DFT results

[HSE06 ΔSCF] amorphous SiO2 layer on beta-Ga2O3(010), O atom (bonded to 2 Ga at 1.77 to 1.79 Å with an angle of 118°; 0.8 Å into the β-Ga2O3 from the interface) in a stack (remark: atoms' shifts narrowly missed their lab check; one small model of the interface): O 1s XPS chemical shift from the mean line in the interior of the β-Ga2O3 layer = -1.24 eV
[HSE06 ΔSCF] lanthanum-doped HfO2/SiO2 on (001) silicon, mean line of the regular O atoms inside the amorphous HfO2 in a stack (remark: one small model of the interface; includes this model's interface dipole): O 1s binding energy minus its mean inside the amorphous SiO2 on the top side of the channel = -2.17 eV
[r2SCAN ΔSCF] amorphous In-Ga-Zn-O (In:Ga:Zn = 2:2:1), O atom (neighbours Ga at 1.83 Å (which has 4 O), In at 2.03 Å (5 O), In at 2.26 Å (5 O); 2.41 Å from the defect) at interstitial H (charge -1; as H on metal; nearest metals Ga at 1.8 Å, In at 1.9 Å, Ga at 2.8 Å, In at 3.1 Å and In at 3.3 Å) (remark: not checked against measurements; a learned potential made the glass; usually not the lowest form at this charge; without the cell's charged background, about 0.2 eV higher per unit of positive charge): O 1s BE shift vs. mean O BE of the defect-free film = -0.89 eV
[r2SCAN ΔSCF on HSE06 geometries] Al2O3/GaN(0001), O atom (bonded to 3 Al at 1.74 to 1.88 Å; 2.7 Å from the defect's centre; 2.9 Å into the amorphous Al2O3 from the interface at the Ga face (0001) of GaN) at an O vacancy (charge 0; 4.8 Å into the amorphous Al2O3 from the interface at the Ga face (0001) of GaN) in a stack (remark: atoms' shifts narrowly missed their lab check; one small model of the interface; the glass has partly ordered): O 1s XPS peak shift toward higher binding energy from the average position inside the amorphous Al2O3 before the defect is introduced = -0.92 eV